Calculated properties

* Zr2PtPdGa2 in P-6m2, neutral Ga vacancy (next to 3 Pt), 36-atom cell, from the pure elements: r²SCAN defect formation energy 2.45 eV
* Zr4CoNi in I422, neutral point defect V_Ni, 24-atom host supercell, chemical potentials taken from the elemental phases: r²SCAN defect formation energy 2.09 eV